ordered Hf₀.₅Zr₀.₅O₂ [Pc], substitutional cobalt impurity at the hafnium site (CoHf), polar orthorhombic phase, Hf and Zr in alternate (001) planes, charge -2, spin 3/2, about C1 symmetry, nucleus: Co with 6 O at 2.08 to 2.28 Å, part of the defect and with the most spin; DFT-HSE06 (remark: not checked against measurements); cobalt-59 electric quadrupole coupling constant eQV_zz/h: -62.8 MHz; EFG asymmetry parameter η: 0.76